| Formula | Case | Theory | Result |
|---|---|---|---|
| gaseous HfF4(CO)⁻ | doublet, anion of: carbonyltetrafluorohafnium | ωB97X-D3(BJ) | Hirshfeld spin population on the carbonyl ligand 0.71 |
| gaseous IrCp(CO)(NMe3)⁺ | doublet, cation of: carbonyl(cyclopentadienyl)(trimethylamine)iridium | ωB97X-D3(BJ) | Hirshfeld spin population on the carbonyl ligand 0.10; Hirshfeld spin population on the trimethylamine ligand 0.05 |